Calculated properties

Within r²SCAN, the oxygen vacancy near the interface between HfO2 and In-terminated InP(001) (1.2 Å into the amorphous HfO2 from interface 1, the upper cation-terminated (001) face of InP against HfO2, at a site bonded to 2 Hf + 1 In) (remark: one site in one model; shallow levels aren't counted; a nearby site is lower; a lower state of another sort isn't counted; a lower structure may be missing) is found to have a q(EF = E_VBM), InP of 2 e and a stable charge state at the CBM of InP of 0.00 e.